Simulation summary

According to transition-state theory on optB88-vdW//r²SCAN+rVV10, the reaction O-H* + Ru(EtCp)2 → O-Ru(EtCp)* + EtCpH (Ru(EtCp)2 = bis(ethylcyclopentadienyl)ruthenium) at a full inhibitor layer of trimethoxy(propyl)silane (bound by Si(nPr)(OMe)3 + H* → SiC5H13O2* + CH4O; 2.0 per nm²), less one molecule per cell, on a-TiO2 slab with 4.1 surface OH per nm² (1.46 nm² surface unit cell, gas-phase pressure of 10 Pa) (remark: not checked against measurements; one patch of a glass that a learned potential made; with estimated vibrations) has an Arrhenius activation energy of the reaction from the adsorbed state at 250 °C of 1.47 eV, a log10 of the first-order rate constant for reaction of the adsorbed species, in s⁻¹, at 250 °C of -1.1, a log10(k_rev/s⁻¹) at 250 °C of 5.2, a −k_B d ln k_des/d(1/T) of the gaseous product at 250 °C of 1.87 eV, a log10 of the desorption rate constant of the gaseous product in s⁻¹ at 250 °C of 0.2 and a log10(r_fwd / s⁻¹) per site at 250 °C, reverse reaction neglected of -4.7. According to rev-vdW-DF2 on r²SCAN+rVV10 geometries, one CO molecule in phosphosilicate glass with one P to eight Si (modelled as Si32P4O74) (at one cell's bottleneck, in a ring of 8 Si and 8 O atoms, centred 1.76 Å from the nearest atom of the undisturbed glass, closest contact C to O 2.41 Å) (remark: not checked against measurements; the glass is a bond-switching model) has an activation energy for permeation, from the gas phase to the top of the easiest path through the glass of 1.03 eV and a diffusion activation energy E_D (maximum along the most favourable pathway through the glass, measured from the most stable site) of 1.28 eV. According to r²SCAN+rVV10//rev-vdW-DF2, the reaction Ir(EtCp)(chd)* → Ir(cyclo[C(CHCH3)CHCHCHCH])(chd)* + H* on Ir(111) precovered with 7.4 O per nm² (1.61 nm² cell, chd: 1,3-cyclohexadiene) (remark: the same calculation in rev-vdW-DF2 missed its lab check on clean surfaces' barriers; includes a transfer of charge that depends on the cell, and is probably overstated; an adsorbed state may be short-lived; the barrier may be too high, as the path starts above the reactants' lowest state) has an activation energy from the adsorbed reactant of 0.86 eV. At the r²SCAN-D4//ωB97X-D3(BJ) level, the gas-phase dissociation WF4Cl → WF3Cl + F (remark: not checked against measurements; a ground state's spin is unsure) shows a bond dissociation energy (BDE) at 0 K of 5.03 eV. At the r²SCAN on r²SCAN+rVV10 geometries level, a C atom (in a molecule with no bond to the surface; bonded to 3 H and C; one of 2 alike) of intact adsorbed SiMe3(NEt2) on α-cristobalite SiO2(101) surface with 4.9 single silanol groups per nm² (coverage = 0.61/nm2) shows an initial-state Bader charge of C (no core hole) of 0.02 e, a Bader charge of C with the core hole (hole charge included) of -1.09 e, an increase in the adsorbate's Bader electron population with the core hole (an overestimate of the charge transfer) of 0.05 and an initial-state C 1s CLS range over like atoms (max − min) of 0.18 eV. According to scalar-relativistic r²SCAN, a free pair of neutral hydrogen and helium atoms (lowest-energy state found, separate α and β spatial orbitals) has a ⟨S²⟩(R = 1.2 Å) of 0.75, a ⟨S²⟩(R = 1.3 Å) of 0.75, a ⟨S²⟩(R = 1.4 Å) of 0.75, a ⟨S²⟩(R = 1.5 Å) of 0.75, a ⟨S²⟩(R = 1.6 Å) of 0.75 and a ⟨S²⟩(R = 1.8 Å) of 0.75. According to GGA-PBEsol, tetragonal (P42/nmc) ZrO2 with Er on 6.25% of the cation sites and compensating vacancies on 1.56% of the O sites (clamped to the polar phase's (111) plane at -2% biaxial strain, in its own lowest orientation, one quasi-random Zr30Er2O63 cell) (remark: the same calculation in r2SCAN+rVV10 missed its lab check) has an ε_r^S (static, mean) of 38.0, an out-of-plane static permittivity at fixed strain, fourfold axis about 55° from the film normal of 44.7, a lowest principal static dielectric constant at constant strain of 21.9, an ε_2^S (static, ε_1^S ≤ ε_2^S ≤ ε_3^S, principal values) of 37.8 and a largest principal low-frequency dielectric constant, clamped (fixed strain) of 54.3. At the RPBE level, a single Cu adatom at a close-packed step on Cu(100) with Mn in every other edge site (remark: the same calculation in r2SCAN+rVV10 missed its lab check on metal adatoms; the added element's arrangement is assumed) shows an adsorption energy at the base of the step, with respect to an isolated atom (negative means binding) of -2.899 eV. According to GGA-PBEsol, the band of the N-H stretch of hydrogen-bonded NH3 bonded to Ga (the 3rd highest in wavenumber of 3 such; 3 modes per cell) on GaN(0001), with NH2 on three in four of the top Ga atoms and NH3 on the rest (1.0 nm² cell) (remark: not checked against measurements; the slab has an unscreened polarization field) has an absolute IR intensity A per cell (E-field perpendicular to the surface) of 1.6 km/mol. According to ωB97X-D3(BJ), gaseous Ta(OEt) (name: ethoxotantalum) has a Hirshfeld charge q(Ta) of 0.07 e, a Hirshfeld group charge q(OEt) of -0.07 e, a Hirshfeld spin population ρ_spin(Ta) of 2.00 and an integrated Hirshfeld spin density on the ethoxo ligand of 0.00. According to r2SCAN meta-GGA, an interstitial Al atom in normal-density a-SiO2 generated by bond switching (in charge state +1, mean value across supercells) (remark: the glass is a bond-switching model) has a Bader atomic charge of Al at the migration starting point of 2.59 e, a N↑ − N↓ in the initial state of migration of 0 μ_B, a d_min(Al–X), X = any atom, migration initial state of 1.67 Å and a strain energy of the amorphous host at the initial state of the hop of 10.27 eV. At the optB88-vdW//rev-vdW-DF2 level, AlH2Cp adsorbed on Al-terminated RuAl(100) (remark: the same calculation in rev-vdW-DF2 missed its lab check) shows a formation energy (against AlH2Cp(g)) of -2.50 eV and a formation energy (reference species: Al(s), CH4(g), H2(g)) of 3.90 eV. According to DD-PBE0 on HSE06 geometries, the O-vacancy pair (O_{N}–V_{Al}) in AlN (aluminum nitride) (charge +1, spin 3/2, about Cs symmetry, nucleus: Al with 4 N at 1.87 to 1.88 Å, 1.88 Å from the atom with the most spin, mean of 2 alike, the lower in isotropic coupling's size of 2 such) (remark: a state with opposed spins is lower; the ground state is unsure; the isotropic part lacks core polarization) has an a_iso(²⁷Al) of -9.34 MHz and a ²⁷Al dipolar hyperfine coupling b (A_∥ = a_iso + 2b) of 0.38 MHz. According to HSE06 hybrid DFT, V_O filled by one H in low-density amorphous InGaZnO4 (mass density 5.24 g/cm³) (remark: a learned potential made the glass; not checked against measurements) has a spread (1σ) over sites in the reaction energy per H of H2 gas filling the vacancy, with charge 0 empty and +1 filled and the Fermi energy at the CBM of 0.37 eV and a spread (1σ) over sites in the reaction energy per H of H2 gas filling the vacancy, with charge +2 empty and +1 filled and the Fermi energy at the CBM of 0.49 eV. At the scalar-relativistic CCSD(T) level, a free pair of neutral hydrogen and lead atoms (lowest electronic state found, head-on collision, vs. center-of-mass energy) (remark: not checked against measurements) shows a minimum internuclear distance at a collision energy of 300 eV of 0.387 Å, a minimum internuclear distance at a collision energy of 1000 eV of 0.2304 Å and a minimum internuclear distance at a collision energy of 3000 eV of 0.1341 Å. At the B3LYP-D4/C-PCM level, the aqueous cleavage of the Si-O bond of Si(OH)3-OSi(OH)3 (a cluster model of SiO2) by H2SO4 (3 further explicit waters, etchant at 1 mol/L, its parts already together, associative path) (remark: this method missed its lab check) shows a free energy rise between the two structures that determine the ωB97M-V barrier (25 °C) of 62.7 kJ mol⁻¹.